Q: What does PBE0-D3(BJ)//ωB97X-D3(BJ) give for the gas-phase dissociative electron attachment e⁻ + Se(NMe2)(OH) → Se(OH) + NMe2⁻ (remark: not checked against measurements)?
A: The thermochemical threshold at 0 K is 1.78 eV.

Q: What does PBE0-D3(BJ)//ωB97X-D3(BJ) give for gas-phase CO⁺ formation via e⁻ + Mo(CO)(PH3) → Mo(PH3) + CO⁺ + 2e⁻ (remark: not checked against measurements; a ground state's spin is unsure; a species has a lower, rearranged form; the neutral has a lower form)?
A: The thermochemical threshold at 0 K is 15.47 eV.

Task: estimate the ωB97M-V//ωB97X-D3(BJ) result for the gas-phase dissociative ionization e⁻ + HfCl(OMe) → Hf(OMe) + Cl⁺ + 2 e⁻ (remark: not checked against measurements; the spin-orbit correction may lower a closed shell slightly too much).
Answer: thermochemical threshold at 0 K 18.23 eV

Task: estimate the ωB97M-V//ωB97X-D3(BJ) result for the gas-phase dissociative ionization e⁻ + HfBr(NMe2)3 → HfBr(NMe2)2⁺ + NMe2 + 2 e⁻ (remark: not checked against measurements).
Answer: thermochemical threshold at 0 K 10.21 eV

Task: estimate the B2GP-PLYP-D3(BJ)//ωB97X-D3(BJ) result for the gas-phase ion-pair formation e⁻ + MoO2FCl → MoO2F⁺ + Cl⁻ + e⁻ (remark: not checked against measurements).
Answer: thermochemical threshold at 0 K 10.18 eV

Q: What does r2SCAN-D4//ωB97X-D3(BJ) give for the gas-phase dissociative ionization e⁻ + GeH(NMe2) → GeH⁺ + NMe2 + 2 e⁻ (remark: not checked against measurements)?
A: The thermochemical threshold at 0 K is 11.18 eV.

Task: estimate the r2SCAN-D4//ωB97X-D3(BJ) result for the SiH2⁺ + SiH2⁻ channel in electron-impact dissociation of gas-phase Si2H4 (parent molecule: disilene) (remark: not checked against measurements).
Answer: thermochemical threshold at 0 K 10.48 eV

Q: What does ωB97M-V//ωB97X-D3(BJ) give for the gas-phase dissociative electron attachment e⁻ + GaHBr2 → GaBr2 + H⁻ (remark: not checked against measurements)?
A: The thermochemical threshold at 0 K is 2.40 eV.